DFT results

With r2SCAN + T-matrix and Boltzmann transport, we obtain for substitutional I on the C site in 4H-carborundum (4H, hexagonal carbon site, +3 charge state, defect density 1e20 cm⁻³, electron-phonon scattering neglected) (remark: this method missed its lab check on dopants that give free carriers; the defect's scattering is probably a little low) a lattice thermal conductivity at 300 K (perpendicular to c) of 143 W/(m K) and a lattice thermal conductivity at 300 K (along c) of 128 W/(m K).